Calculated properties

formula & symmetry & case & method & remark & result \\
\hline
gas-phase dissociative ionization e⁻ + ScCl3(NMe3) → ScCl3 + NMe3⁺ + 2 e⁻ & - & - & PBE0-D3(BJ)//ωB97X-D3(BJ) & not checked against measurements & 0 K thermochemical threshold energy 9.38 eV \\
the gas-phase ligand exchange Pt(acac)2 + SiH2Cl2 → PtH(acac) + SiHCl2OC(CH3)(CHC(CH3)(O)) & - & acac: acetylacetonate & PBE0-D3(BJ)//ωB97X-D3(BJ) & not checked against measurements & enthalpy of reaction at 298 K 91.1 kJ mol⁻¹ \\
amorphous InGaZnO$_{4}$ surface with 6.9 OH groups per nm² & - & band of the Ga-O stretch of O bonded to Ga and Si (one mode per cell) at the reacting site before the step O-H* + O-SiH2(NEt2)* → (O)2SiH2* + HNEt2 (earlier: SiH2(NEt2)2 binds at O-H and loses NEt2 as HNEt2), 1.2 nm² supercell & r2SCAN+rVV10 & one small patch, and a learned potential made the glass & mean internuclear distance r of the bonds taking part in the stretch 1.807 Å; Cartesian spring constant between the bonded atoms along the internuclear axis 16.6 eV/Å²; participation of the named motion in the band 59 % \\
amorphous SiO$_{2}$ surface with 4.1 OH groups per nm² & - & band of the symmetric N-C stretch of CH3 bonded to N (mixed with the rock of CH3 bonded to N; Si-N stretch of N bonded to two C and Si; the higher in wavenumber of 2 such; one mode per cell) at the reacting site after the step O-H* + SiMe2(NMe2)2 → O-SiMe(NMe2)2* + CH4, 1.5 nm² supercell & rev-vdW-DF2 & one small patch, and a learned potential made the glass; the product may have lower forms & mean internuclear distance r of the bonds taking part in the stretch 1.457 Å \\
CoSi$_{2}$ (cobalt silicide) & Fm$\bar{3}$m & interstitial phosphorus atom, most stable site: P substituting for Co with the Co atom pushed out, P with 1 Co and 8 Si neighbours, Co atoms relaxed off their lattice sites, PH$_{3}$ as P source, H$_{2}$ released & PBEsol on rescaled r2SCAN geometries & not checked against measurements & heat of solution without zero-point correction 0.87 eV; ZPE-corrected solution energy (ZPE from r2SCAN) 0.70 eV \\
the Σ9 (221)[1-10] symmetric tilt grain boundary in fcc Cu & - & pulled along its normal at 0 K with the lateral lattice held, 80-site bicrystal 5.1 Å across at its narrowest with boundaries 12 Å apart, 450 eV cutoff, strain counted from the clean bicrystal's length, tension positive & GGA-PBEsol & - & normal component of stress at 0% extension 0.0 GPa; normal component of stress at 3% extension 6.1 GPa; normal component of stress at 6% extension 10.5 GPa; normal component of stress at 9% extension 14.0 GPa; normal component of stress at 12% extension 16.6 GPa; normal component of stress at 12.75% extension 12.5 GPa \\
amorphous indium zinc oxide with an atomic In:Zn ratio of 1:1 & - & In atom (bonded to 5 O and 1 H; to 6 O without the defect; 1.90 Å from the defect) at an O vacancy with one H 2.0 Å away (charge -1; as H on metal; the missing O was bonded to 3 In and 1 Zn; the metals nearest to the vacant site are Zn at 1.5 Å, In at 2.0 Å, In at 2.3 Å, In at 2.8 Å and In at 3.0 Å) & r²SCAN & not checked against measurements; a learned potential made the glass; it may ionize in a larger cell; metals trap two of the electrons, and in HSE06 such forms are almost never as stable as charge +1; without the cell's charged background, about 0.2 eV higher per unit of positive charge; with the core hole its sign may differ & initial-state In 1s binding energy relative to the average for indium in the defect-free film 0.56 eV; initial-state In 1s core-level binding energy shift relative to the same atom in the defect-free structure 0.58 eV \\
the first transition state in the aqueous cleavage of the Si-N bond of Si(NH2)2(OH)-NHSiH3 (a cluster model of silicon nitride) by F⁻ & - & 4 further explicit waters, etchant at 1 mol/L, associative path; at this point: Si-F forms & ωB97M-V/SMD//B3LYP-D4 & - & WBI of the Si–N bond to the leaving group 0.75; intrinsic atomic orbital partial charge on the central silicon atom 1.79 e; net atomic charge of the leaving N from IAO population analysis -1.19 e; WBI of the forming Si–F bond 0.14 \\
uncharged aqueous species [Te(HO$_{2}$)(OH)$_{3}$] & - & seesaw, singlet, ligand bound by 1 O, protonated at O; ligand, in any protonation state: peroxide & ωB97M-V/SMD//B3LYP-D4 with no outer waters & - & IAO charge on Te 2.10 e; partial charge of the coordinated HO$_{2}$ group in the intrinsic atomic orbital basis -0.63 e; mean IAO charge of the hydroxo ligands -0.49 e; most positive IAO partial charge among the hydrogen atoms 0.419 e \\
rhombohedral YOF & R$\bar{3}$m & selenium-on-oxygen substitution, dopant-favourable growth limit, (Δμ_Se, Δμ_O) = (0, -2.71) eV with respect to the elements & r2SCAN with HSE06 band edges & an unsure finite-size correction; not checked against measurements & formation energy in the +6 charge state with the Fermi level at the valence band maximum -6.75 eV; formation energy in the +5 charge state with the Fermi level at the valence band maximum -4.60 eV; formation energy in the +4 charge state with the Fermi level at the valence band maximum -3.83 eV; formation energy in the +3 charge state with the Fermi level at the valence band maximum -1.56 eV \\
clean p(2×2)-reconstructed Si(100) surface with asymmetric dimers & - & band of the antisymmetric Si-C stretch of CH3 bonded to Si (mixed with the rock of CH3 bonded to Si; the lower in wavenumber of 2 such; one mode per cell) at the reacting site after the step SiMe3Cl → SiMe3* + Cl*, 1.2 nm² supercell & rev-vdW-DF2 & the product may have lower forms & harmonic frequency ω 675 cm^-1 \\
zinc-blende GaSb & F-43m & S on Sb's site, charge +1, Td symmetry, local vibrational mode: the only one, mostly of atoms other than the defect's S, in a phonon gap & PBEsol at r2SCAN's lattice & its lab check passed, but had no case like this & harmonic wavenumber for a supercell of 64 lattice sites with single-k-point sampling 165 cm^-1 \\
gaseous RhF(OH) & - & name: fluoro(hydroxo)rhodium & G0W0@ωB97X-D3(BJ)//ωB97X-D3(BJ) & not checked against measurements & ionization energy of occupied level 1, counted from the highest, degenerate levels grouped 10.1 eV; ionization energy of occupied level 2, counted from the highest, degenerate levels grouped 10.3 eV; ionization energy of occupied level 3, counted from the highest, degenerate levels grouped 10.8 eV; ionization energy of occupied level 4, counted from the highest, degenerate levels grouped 11.3 eV; ionization energy of occupied level 5, counted from the highest, degenerate levels grouped 11.8 eV; ionization energy of occupied level 6, counted from the highest, degenerate levels grouped 12.0 eV \\
a-In–Ga–Zn–O with cation ratio In:Ga:Zn = 5:1:6 & - & Zn atom (bonded to 5 O; to 4 O without the defect; 3.97 Å from the defect) at interstitial H (charge -1; as H on metal; nearest metals Zn at 1.7 Å, In at 1.9 Å, Zn at 2.2 Å, Zn at 3.3 Å and Zn at 3.3 Å) & r²SCAN & such values missed their lab check; a learned potential made the glass; usually not the lowest form at this charge; the sign means little, as η is near 1 & ⁶⁷Zn quadrupole coupling C_Q (eQV_zz/h) 18.7 MHz; EFG tensor asymmetry 0.98 \\
hydroxylated monoclinic HfO$_{2}$ ($\bar{1}$11) with terminal and bridging OH densities of 2.3 and 2.3 nm⁻² respectively & - & reaction O-H* + Ge2H6 → O-GeH3* + GeH4 (first ligand exchange; GeH3 = germyl), 1.31 nm² surface cell & r2SCAN+rVV10 & - & product bond length r(Ge–O) for the newly formed bond 1.75 Å \\
Mg diffusion along the coincidence interface of Cu(111) with N-terminated wurtzite AlN(000-1) & - & 13:9 lattice match, 13.9° rotation, strains of -2.2% and -2.2% in AlN & RPBE & the same calculation in r2SCAN missed its lab check; an idealized interface; the cell's two interfaces act on each other across the thin layer & segregation energy referenced to the solute's lowest-energy site in bulk Cu (negative values favor segregation) -1.58 eV \\